DFT results

At the r²SCAN+rVV10 level, the reaction InMe3 → InMe2* + Me* (dissociative adsorption) on bare monoclinic ZrO2(-111) (slab area 1.33 nm² per cell) (remark: the saddle may be that of another motion; charges from the smooth valence density) shows a Bader charge summed over the atoms from the gas phase, transition state of 0.13 e.
According to r²SCAN+rVV10, the etch step CF3I(g) → CF3 (on 1 O) + I (on 2 Ga), with the surface's Ga-O formed, and Ga-O and Ga-O parted (CF3I breaking its C-I bond) on β-Ga2O3(010) surface without terminating groups (supercell cross-section 1.37 nm²) (remark: the surface is metastable, as it has a lower form; charges from the smooth valence density) has an overall Bader (AIM) charge on the atoms of gas-phase origin at the TS geometry of 0.17 e and a sum of the Bader charges of the atoms from the gas phase (products adsorbed) of 0.27 e.